Calculated properties

the reaction TaHI4* + H* → TaI4* + H2* on Al-terminated Al3Ta(110) by harmonic transition-state theory on r2SCAN+rVV10//rev-vdW-DF2 (remark: the same calculation in rev-vdW-DF2 missed its lab check on barriers) → log10 of the forward reaction rate per site in s⁻¹ at unit coverages and 200 °C 0.0, log10 of the forward reaction rate per site in s⁻¹ at unit coverages and 300 °C 2.3, log10 of the forward reaction rate per site in s⁻¹ at unit coverages and 400 °C 3.9, log10 of the reverse rate constant in s⁻¹ at 300 °C, per site at unit coverages -0.4
H_i near the interface of Al₀.₂₅Ga₀.₇₅N grown pseudomorphically on GaN(0001), interface 2: Al₀.₂₅Ga₀.₇₅N on the (0001̄) N-terminated face of GaN, site 2.5 Å into the GaN, bonded to 1 N at q = +1, to 3 Ga at q = -1 by HISS (remark: one site in one model; shallow levels aren't counted) → lowest-energy charge state with the Fermi level at the GaN valence band edge 1 e, stable charge state at the CBM of GaN -1 e
amorphous InGaZnO4 of low density (5.53 g/cm³), O atom (neighbours Ga at 1.88 Å (which has 4 O), Zn at 2.02 Å (4 O), Zn at 2.04 Å (4 O), In at 2.23 Å (3 O); 4.66 Å from the defect) at an O vacancy holding one H (charge 0; as H on metal; the missing O was bonded to 3 In and 1 Ga; nearest metals Ga at 1.9 Å, In at 2.6 Å, In at 2.6 Å, In at 3.2 Å and Ga at 3.2 Å) by HSE06 on r2SCAN geometries (remark: a learned potential made the glass; this form is never the stable one in HSE06) → integrated s spin density within the atom's PAW sphere 0.006 electrons, on-site p spin magnetisation within the PAW radius 0.068 electrons
monoclinic (P21/c) HfO2 with Al on 12.5% of the cation sites, Ti on 6.25% of the cation sites and compensating vacancies on 3.12% of the O sites, stress-free, one quasi-random Hf26Al4Ti2O62 cell by r2SCAN+rVV10 → β 99.0 °, volume per cation 33.31 Å^3
the aqueous cleavage of the Si-N bond of SiF3-N(SiH3)2 (a cluster model of silicon nitride) by water (helped by NH3), 3 further explicit waters, etchant at 1 mol/L, associative path by ωB97M-V/SMD//B3LYP-D4 (remark: this method missed its lab check; in ωB97M-V/SMD it lies below a neighboring minimum, so is no barrier from that side) → Gibbs energy ΔG at 25 °C of transition state 2 (2 hydrogen transfers) referenced to infinitely separated reactants 1.3 kJ/mol
Al₂MgO₄ spinel, Cu interstitial defect, Δμi = 0 for all elements, relative to the elemental phases by r2SCAN with HSE06 band edges (remark: a lower state may be missing; not checked against measurements) → defect formation energy E^f for a mid-gap Fermi level 4.72 eV, favored charge state for the Fermi level at the gap center 1 e
amorphous SiO2 with 4.1 OH per nm², reaction O-H* + RuO4 → O-RuO3(OH)* at a full inhibitor layer of butanoic acid (bound by nPrCOOH + OH* → C4H7O2* + H2O; 3.4 per nm²), 1.45 nm² cell, gas at 10 Pa by transition-state theory on r2SCAN+rVV10 (remark: not checked against measurements; an unconfirmed saddle; one patch of a glass that a learned potential made; the product can fall back, so it assumes a further step that takes 1 s; the slab has a lower form; with estimated vibrations) → log10 of the net turnover frequency in s⁻¹ at 150 °C, neglecting competing reactions -28.2, log10 of the net turnover frequency in s⁻¹ at 250 °C, neglecting competing reactions -25.1, log10 of the net turnover frequency in s⁻¹ at 350 °C, neglecting competing reactions -23.0
reaction Ru(C6H6)(tmm)* + O* → Ru(tmm)* + cyclo[CH(O)CHCHCHCHCH]* on Ru(0001), tmm: trimethylenemethane by RPBE//rev-vdW-DF2 (remark: this method puts whole depositions too far uphill) → energy change of the surface reaction, each species adsorbed on its own -0.55 eV
NbSi2 [P6222], Ge on Si's site by RPBE (remark: not checked against measurements) → relative formation energy of Ge (most stable site = 0) under extreme Nb-rich conditions, at which a native defect forms at no energy cost 0.00 eV, relative formation energy of Ge (most stable site = 0) under extreme Si-rich conditions, at which a native defect forms at no energy cost 0.06 eV, formation energy relative to the most stable Ge site, at the midpoint of the chemical potential range 0.00 eV
wz-AlN with a cation-site B concentration of 16.7%, (0001) growth plane, -1% biaxial strain, disorder represented by a single quasi-random Al₄₀B₈N₄₈ supercell by r2SCAN meta-GGA (remark: not checked against measurements) → a 2.991 Å, unit-cell parameter c 4.877 Å
an isolated pair of neutral Al and V atoms, lowest electronic state found, relative to the separate atoms by scalar-relativistic MP2 (remark: not checked against measurements) → interatomic potential energy U(r) at r = 1.6 Å 5.382 eV, interatomic potential energy U(r) at r = 1.8 Å 1.677 eV, interatomic potential energy U(r) at r = 2 Å 0.176 eV, interatomic potential energy U(r) at r = 2.2 Å -0.509 eV
the reaction RuF5* + SiCl3* → RuF4* + SiCl3F* on Ru/Si-terminated CsCl-type RuSi(110) by RPBE//rev-vdW-DF2 (remark: only an estimate, as no saddle converged; further bonds break past the saddle) → E_act vs. separately adsorbed reactants 1.80 eV